We ran transition-state theory on rev-vdW-DF2//r2SCAN+rVV10 (no better than guessing on published processes) on the initial uptake of tetrakis(ethylmethylamido)hafnium after the inhibitor acetylacetone (enol) (100 Pa; a full layer wherever it stays) on clean copper (111) versus OH-terminated amorphous SiO2 (4.1 OH/nm²) (precursor partial pressure 10 Pa) (remark: this method missed its lab check on sticking probabilities; first steps on ideal surfaces, not a film's selectivity; one patch of a glass that a learned potential made; the slab has a lower form; this approach missed its lab check on selectivity; uptake on Cu(111) may be too high; uptake on SiO2 may be too high) and found that its base-10 logarithm of the uptake rate on Cu(111) relative to SiO2 at 150 °C is 0.0, its base-10 logarithm of the uptake rate on Cu(111) relative to SiO2 at 250 °C is -0.4 and its base-10 logarithm of the uptake rate on Cu(111) relative to SiO2 at 350 °C is -1.5.